crystal & case & theory & quadrupole coupling eQVzz/h of ⁸⁷Sr [MHz] & net spin on the atom (in its Voronoi cell) [electrons] \\
\hline
m-HfO$_{2}$ & Sr$_{\mathrm{Hf}}$–Va$_{\mathrm{O}}$ center, charge -1, spin 1/2, on the O site with 3 Hf at a mean 2.08 Å, about C1 symmetry, nucleus: Sr with 6 O at 2.27 to 2.54 Å, part of the defect, 3.74 Å from the atom with the most spin & PBEsol on HSE06 geometries & 95.8 & 0.155 \\